First-principles data

Crystal  System  Theory  Remark  ΔE vs. the mean of the q+1 and q−1 charge states (state q never stable if ΔE > 0) [eV]
a-Ga-Zn-O (cation ratio Ga:Zn = 5:1)  O vacancy holding one H (charge 0; as H on metal; the missing O was bonded to 3 Ga; nearest metals Ga at 1.7 Å, Ga at 1.9 Å, Ga at 2.1 Å, Ga at 3.4 Å and Ga at 3.5 Å)  DFT-HSE06  not checked against measurements; a learned potential made the glass; it may ionize in a larger cell  0.84
amorphous InGaZnO4 of low density (5.53 g/cm³)  O vacancy holding one H (charge 0; as H on metal; the missing O was bonded to 1 In and 2 Ga; nearest metals Ga at 1.7 Å, In at 2.3 Å, Ga at 2.5 Å, Ga at 3.5 Å and Zn at 3.6 Å)  DFT-HSE06  not checked against measurements; a learned potential made the glass; it may ionize in a larger cell  0.88
a-In-Ga-O (cation ratio In:Ga = 2:1)  O vacancy holding one H (charge 0; as H on metal; the missing O was bonded to 2 In and 2 Ga; nearest metals Ga at 1.9 Å, Ga at 2.1 Å, In at 2.2 Å, In at 2.6 Å and Ga at 3.4 Å)  DFT-HSE06  not checked against measurements; a learned potential made the glass; it may ionize in a larger cell  0.86
amorphous In2O3 (a-In2O3)  O vacancy (charge +1; the missing O was bonded to 4 In; nearest metals In at 2.0 Å, In at 2.3 Å, In at 2.4 Å, In at 2.8 Å and In at 4.0 Å)  DFT-HSE06  not checked against measurements; a learned potential made the glass; it may ionize in a larger cell  1.07